{"compound": "bilayer of GaSe-type Ga2SSe (S-Ga-Ga-Se from the bottom) on ZrS2 in AbC CbbC stacking", "system": "site order bottom to top, uppercase = anion, coherently strained layers", "method": "rev-vdW-DF2", "remark": "not checked against measurements; sensitive to the choice of valence shells", "energy relative to AbC AccA stacking [meV per unit cell]": 68.60, "interlayer gap Δz between the interfacial atomic planes [Å]": 3.581}